Computed values

Task: estimate the r²SCAN with HSE06 band edges result for C replacing O in RbMoO3(IO3) in Pna21, orthorhombic (site 4a at 0.06 0.52 0.97, in equilibrium with the phases into which the crystal would decompose).
Answer: formation energy at the VBM for charge state +4 -0.27 eV

Task: estimate the r²SCAN with HSE06 band edges result for Cr replacing Ga in Rh2O3(II)-type Ga2O3 (in the growth that favours it most).
Answer: formation energy at the VBM for charge state +2 -3.02 eV, formation energy at the VBM for charge state +1 -1.74 eV and formation energy at the VBM for charge state 0 0.17 eV

Q: What does r²SCAN with HSE06 band edges give for interstitial Ca in wollastonite (CaSiO3) in P-1 (in the growth that favours it most) (remark: further charges may be stable)?
A: The formation energy at the VBM for charge state +1 is -0.32 eV.

Q: What does r²SCAN with HSE06 band edges give for interstitial Be in cadmium beryllium oxide Cd2BeO3 in Cmc21, orthorhombic (in the growth that favours it most) (remark: further charges may be stable)?
A: The formation energy at the VBM for charge state +1 is 0.32 eV.

Q: What does r²SCAN with HSE06 band edges give for Pm replacing Ba in barium zinc nitride Ba2ZnN2 in I4/mmm, tetragonal (in the growth that favours it most) (remark: further charges may be stable)?
A: The formation energy at the VBM for charge state +1 is -0.42 eV and the formation energy at the VBM for charge state 0 is 0.84 eV.

Task: estimate the r²SCAN with HSE06 band edges result for Mg replacing In in barium indium oxide BaIn2O4 in P21/c, monoclinic (site 4e at 0.08 0.24 0.19, in the growth that favours it most) (remark: further charges may be stable).
Answer: formation energy at the VBM for charge state +2 0.23 eV, formation energy at the VBM for charge state +1 0.84 eV, formation energy at the VBM for charge state 0 1.36 eV and formation energy at the VBM for charge state -1 2.28 eV

Task: estimate the r²SCAN with HSE06 band edges result for Ti on Sr's site in SrTiN2 in P4/nmm (in the growth that favours it most) (remark: further charges may be stable).
Answer: formation energy at the VBM for charge state +2 -0.48 eV

Task: estimate the r²SCAN with HSE06 band edges result for Mn replacing Zr in barium zirconium oxide Ba2Zr7O16 in R-3, rhombohedral (site 3a at 0 0 0, in the growth that favours it most).
Answer: formation energy at the VBM for charge state +3 -1.00 eV and formation energy at the VBM for charge state 0 1.43 eV

Q: What does r²SCAN with HSE06 band edges give for C replacing O in niobium oxide Nb2O5 in P1, triclinic (site 1a at 0.44 0.32 0.56, in the growth that favours it most)?
A: The formation energy at the VBM for charge state +2 is 2.96 eV, the formation energy at the VBM for charge state +1 is 4.29 eV, the formation energy at the VBM for charge state -1 is 7.01 eV and the formation energy at the VBM for charge state -2 is 8.77 eV.

Q: What does r²SCAN with HSE06 band edges give for interstitial Ti in Tm2Ti2O7 in Fd-3m (in the growth that favours it most)?
A: The formation energy at the VBM for charge state +1 is 1.34 eV.

Task: estimate the r²SCAN with HSE06 band edges result for vanadium replacing Mg in wurtzite-derived Mg2SbN3 in Cmc21, orthorhombic (in equilibrium with the phases into which the crystal would decompose) (remark: further charges may be stable).
Answer: formation energy at the VBM for charge state +3 -1.43 eV, formation energy at the VBM for charge state +2 -0.75 eV and formation energy at the VBM for charge state +1 0.81 eV

Q: What does r²SCAN with HSE06 band edges give for a W-on-Zn antisite defect in zinc tungsten oxide Zn2WO4 in C2/c, monoclinic (in the growth that favours it most)?
A: The formation energy at the VBM for charge state +3 is 1.58 eV and the formation energy at the VBM for charge state +2 is 1.71 eV.

Task: estimate the r²SCAN with HSE06 band edges result for interstitial Sc in gold scandium oxide Au3ScO6 in P-1, triclinic (in equilibrium with the phases into which the crystal would decompose) (remark: further charges may be stable).
Answer: formation energy at the VBM for charge state +3 0.64 eV

Q: What does r²SCAN with HSE06 band edges give for interstitial Se in ordered BeSe0.5S0.5 in I-42d, tetragonal (in the growth that favours it most)?
A: The formation energy at the VBM for charge state 0 is 4.01 eV and the formation energy at the VBM for charge state -2 is 10.96 eV.

Task: estimate the r²SCAN with HSE06 band edges result for Fe replacing Sr in ordered Ba0.5Sr0.5O in R-3m, rhombohedral (in the growth that favours it most).
Answer: formation energy at the VBM for charge state +4 -3.11 eV, formation energy at the VBM for charge state +3 -2.91 eV, formation energy at the VBM for charge state +2 -2.33 eV and formation energy at the VBM for charge state +1 -0.90 eV

Q: What does r²SCAN with HSE06 band edges give for interstitial O in CaAs2O6 in P-31m, trigonal (in the growth that favours it most) (remark: further charges may be stable)?
A: The formation energy at the VBM for charge state +3 is -0.40 eV and the formation energy at the VBM for charge state +2 is 0.56 eV.